Computed values

Calculations on diffusion of chlorine along the Σ3 (111)[1-10] symmetrical tilt grain boundary in face-centered cubic iridium with GGA-PBEsol (remark: the same calculation in r2SCAN missed its lab check) yield a migration energy of the Cl–vacancy pair on Ir sites along [1-10] of 3.09 eV and a migration energy of the Cl–vacancy pair on Ir sites along [11-2] of 3.09 eV.